With DD-RSH-CAM, we obtain for MgLa2TiO6 (space group C2/m) a calculated band gap of 6.30 eV.
With HSE12s, we obtain for Cs4TlBr5 (space group I4) an atomic volume of 47.1 Å³ per atom.